DFT results

At the SevenNet-0 (machine-learned potential) level, monoclinic SnHf2GeO8 [P2/m] shows a bulk modulus of 191 GPa.
According to MACE-MPA-0 (machine-learned potential), CaC2-type CaO2 (remark: doubtful: the cell is unstable against strain in DFT) has a bulk modulus of 71 GPa.
According to optB88-vdW, hexagonal MoWS2Se2 [P-6m2] has a bulk modulus of 52 GPa.
According to PBE+D3(BJ), trigonal ordered In0.25Ga0.75S [P3m1] has a bulk modulus of 34 GPa.